cubic CuNb in No. 221
functional: PET-OMat-S (machine-learned potential)
average volume per atom: 15.3 A^3/atom

trigonal SnSi5 in No. 156
functional: PBE
formation enthalpy: 0.11 eV/atom

SnGeSiN4 in Pm, -1% biaxial strain in the (001) plane
functional: HSE06@PBE
calculated band gap Eg: 2.88 eV

α-GeTe in No. 160, biaxially strained by -0.8% in the (11-20) plane
functional: PBEsol
lattice strain Δd/d0 of the (11-20) planes: 0.358 %

CdI2-type SnSe2, (0001) biaxial strain, ε∥ = -1.5%, ε⊥ = 0
functional: GW (G0W0@LDA)
calculated band gap Eg: 0.72 eV
measured: unstrained SnSe2 (P-3m1): band gap = 1.03 eV

FeCoNi2B4 in Cm
functional: LDA (VWN)
remark: doubtful: it includes the strain energy of another functional's geometry
E − E(Pmm2 order, 60% unlike pairs): -4.291 meV per atom

hexagonal Sn in No. 194
functional: r²SCAN
G_Hill: 25.45 GPa
E_Hill: 63.93 GPa
C11: 80.07 GPa
C12: 28.50 GPa
C13: 21.24 GPa
C33: 90.85 GPa
measured: Sn (I41/amd): Young's modulus = 55 GPa (298 K); Sn (β, I41/amd): shear modulus = 18.4 GPa (293 K)

rhombohedral ZrSiC2 in No. 160
functional: PBE0
calculated band gap Eg: 2.42 eV